Calculated properties

| Crystal | Case | Method | Remark | Result |
|---|---|---|---|---|
| amorphous indium gallium zinc oxide with an atomic ratio of In:Ga:Zn = 5:1:6 | O atom (bonded to 1 Ga and 2 Zn; 3.26 Å from the defect) at interstitial H (charge -1; as H on metal; nearest metals Zn at 1.7 Å, Zn at 1.7 Å, Zn at 1.8 Å, In at 2.9 Å and Zn at 3.3 Å) | r2SCAN | not checked against measurements; a learned potential made the glass; usually not the lowest form at this charge; includes a lasting rearrangement of the glass; without the cell's charged background, about 0.2 eV higher per unit of positive charge; with the core hole its sign may differ | initial-state O 1s binding-energy shift (relative to its element's mean in the defect-free film) -0.03 eV; initial-state O 1s binding-energy shift (relative to the same atom without the defect) 0.18 eV |
| amorphous In-Ga oxide (In:Ga = 1:2) | O atom (bonded to 1 In and 2 Ga; 3.25 Å from the defect) at interstitial H (charge -1; as a hydroxyl; nearest metals In at 2.6 Å, In at 2.7 Å, Ga at 2.9 Å, Ga at 3.0 Å and Ga at 3.2 Å) | r2SCAN | not checked against measurements; a learned potential made the glass; metals trap two of the electrons, and in HSE06 such forms are almost never as stable as charge +1; includes a lasting rearrangement of the glass; without the cell's charged background, about 0.2 eV higher per unit of positive charge; with the core hole its sign may differ | initial-state O 1s binding-energy shift (relative to its element's mean in the defect-free film) -0.13 eV; initial-state O 1s binding-energy shift (relative to the same atom without the defect) 0.53 eV |
| amorphous GaZnO_x (Ga/Zn = 1/2) | O atom (bonded to 3 Zn; to 4 Zn without the defect; 2.41 Å from the defect) at an O vacancy holding one H (charge +1; as H on metal; the missing O was bonded to 2 Ga and 1 Zn; nearest metals Ga at 1.7 Å, Zn at 2.9 Å, Ga at 3.0 Å, Zn at 3.4 Å and Zn at 3.4 Å) | r2SCAN | not checked against measurements; a learned potential made the glass; without the cell's charged background, about 0.2 eV higher per unit of positive charge; with the core hole its sign may differ | initial-state O 1s binding-energy shift (relative to its element's mean in the defect-free film) 0.17 eV; initial-state O 1s binding-energy shift (relative to the same atom without the defect) 0.13 eV |
| InGaZnO₄ in the amorphous state | O atom (bonded to 2 In and 2 Ga; 3.66 Å from the defect) at an O vacancy holding one H (charge +1; as H on metal; the missing O was bonded to 3 In and 1 Ga; nearest metals In at 1.9 Å, In at 2.1 Å, Ga at 2.4 Å, In at 2.4 Å and Ga at 3.3 Å) | r2SCAN | not checked against measurements; a learned potential made the glass; includes a lasting rearrangement of the glass; without the cell's charged background, about 0.2 eV higher per unit of positive charge; with the core hole its sign may differ | initial-state O 1s binding-energy shift (relative to its element's mean in the defect-free film) 0.06 eV; initial-state O 1s binding-energy shift (relative to the same atom without the defect) -0.13 eV |
| amorphous indium gallium zinc oxide with an atomic ratio of In:Ga:Zn = 5:1:3 | O atom (bonded to 1 In and 2 Ga; 2.40 Å from the defect) at interstitial H (charge -1; as a hydroxyl; nearest metals Zn at 2.3 Å, Zn at 2.6 Å, Zn at 2.6 Å, In at 2.7 Å and Ga at 3.0 Å) | r2SCAN | not checked against measurements; a learned potential made the glass; it may ionize in a larger cell; metals trap two of the electrons, and in HSE06 such forms are almost never as stable as charge +1; without the cell's charged background, about 0.2 eV higher per unit of positive charge; with the core hole its sign may differ | initial-state O 1s binding-energy shift (relative to its element's mean in the defect-free film) 0.55 eV; initial-state O 1s binding-energy shift (relative to the same atom without the defect) 0.02 eV |
| Si(001)/SiO₂/HfO₂ structure with lanthanum incorporated in the gate dielectric | model's only O atom bonded to two Hf and two La in the amorphous HfO2 in a stack | PBEsol on HSE06 geometries | atoms' shifts narrowly missed their lab check; one small model of the interface; includes this model's interface dipole | initial-state O 1s binding-energy shift (relative to the mean line inside the amorphous SiO2 on the channel's upper face) -0.90 eV |
| amorphous InGaO_x (In/Ga = 3/1) | O atom (bonded to 4 In; 2.75 Å from the defect) at an O vacancy (charge +2; the missing O was bonded to 4 In; nearest metals In at 2.4 Å, In at 2.5 Å, In at 2.6 Å, In at 3.1 Å and In at 3.2 Å) | r2SCAN | not checked against measurements; a learned potential made the glass; includes a lasting rearrangement of the glass; without the cell's charged background, about 0.2 eV higher per unit of positive charge; with the core hole its sign may differ | initial-state O 1s binding-energy shift (relative to its element's mean in the defect-free film) 0.04 eV; initial-state O 1s binding-energy shift (relative to the same atom without the defect) 0.26 eV |
| amorphous indium gallium zinc oxide with an atomic ratio of In:Ga:Zn = 4:2:3 | O atom (bonded to 2 In and 2 Zn; 2.52 Å from the defect) at interstitial H (charge +1; as a hydroxyl; nearest metals Zn at 2.3 Å, Zn at 2.4 Å, Zn at 2.4 Å, In at 2.5 Å and Ga at 3.0 Å) | r2SCAN | not checked against measurements; a learned potential made the glass; without the cell's charged background, about 0.2 eV higher per unit of positive charge; with the core hole its sign may differ | initial-state O 1s binding-energy shift (relative to its element's mean in the defect-free film) 0.44 eV; initial-state O 1s binding-energy shift (relative to the same atom without the defect) 0.09 eV |